Calculated properties

r2SCAN50 predicts that BeZnMg6S8 [Amm2] (remark: doubtful: it includes the strain energy of another functional's geometry) has a formation energy referenced to the I-42m phases of BeMg<sub>3</sub>S<sub>4</sub> and ZnMg<sub>3</sub>S<sub>4</sub> of 5.586 meV/atom.